When the (112̄0) surface plane of Al₂AsGaP₂ [P3m1] (5.9 Å thick layer) is calculated with SCAN (remark: doubtful: it includes the strain energy of another functional's geometry), the E_surf is 1.00 J m⁻².
When the Vac_{P}× defect in AlGaPSb [R3m] (28-atom simulation cell, with respect to the elemental phases) is calculated with DFT-PBE, the ΔEf is 2.55 eV.
We ran WC on a freestanding sheet of MoS₃Se₂TeW₂ (remark: doubtful) and found that its CBM depth below vacuum is 3.63 eV.
When a freestanding sheet of As₂Se₃ [R3̄m] (number of layers: 2) is calculated with HSE06+D3(BJ), the CBM depth below vacuum is 4.52 eV.
We ran DFT (LDA) on a sheet of Sn2SSe [Pmc21] (4 layers) (remark: doubtful) and found that its CBM depth below vacuum is 4.15 eV.
We ran vdW-DF-cx on α-GeS and found that its theoretical E_gap is 1.11 eV. In experiments on it, the band gap is 1.77 eV (B16).
When hexagonal Ag₂O is calculated with DFT-PBE, the total density of states (TDOS) at EF is 0.691 states/eV per atom and the average electron speed at the Fermi level is 3.515 10⁵ m/s.
When the (110) surface plane of AgPt₂Zn [P4/mmm] (6.1 Å thick layer) is calculated with DFT-r2SCAN, the DOS near EF (about ±0.2 eV) is 0.516 states/eV per atom.
When the As_{Zn}× defect in As₂K₄Zn [R3̄m] (28-atom simulation cell, with respect to the elemental phases) is calculated with PBE+D3(BJ) (remark: doubtful: it includes the strain energy of another functional's geometry), the ΔEf is 0.63 eV.
When HgInPt [P4₂/mmc] is calculated with PET-OMAD-S (machine-learned potential), the B0 is 100 GPa.
When Li substituting for Zn in Mg3ZnO4 [Pm-3m] (1 in 4) is calculated with PBE+D3(BJ), the substitutional energy is -0.10 eV.
When the (110) surface of pyrite-type ZnSe2 [Pa-3] (6.7 Å film) is calculated with DFT-PBE, the CBM depth below vacuum is 4.34 eV.
When the (010) surface plane of GeNi₂Si [Pmn2₁] (16.0 Å thick layer) is calculated with DFT-PBE, the E_surf is 1.65 J m⁻².
We ran DFT-PBEsol on the (11-20) surface of In2NAs [P3m1] (5.8 Å film) and found that its theoretical E_gap is 0.35 eV.
When the (10-10) surface of wurtzite AlN [P63mc] (16.3 Å film) is calculated with MEAM (force field), the E_surf is 1.61 J m⁻².
When the (100) surface of alpha-cristobalite SiO2 [P43212] (12.6 Å film) is calculated with PBE+D3(BJ), the ionization potential (IP) is 6.83 eV. Measurements on SiO2 (amorphous) find an ionisation energy of 9.4 eV.